## molybdenum disilicide (space group No. 139), interstitial S (Sᵢ) diffusion, at the highest saddle for diffusion within the (001) plane, S next to 2 Si and 3 Mo, host Si displaced off the lattice sites
DFT (r2SCAN) results
ħω of S (softer of two modes perpendicular to the path, fixed host): 52 meV
higher vibrational energy ħω of S perpendicular to the migration path (host atoms fixed): 75 meV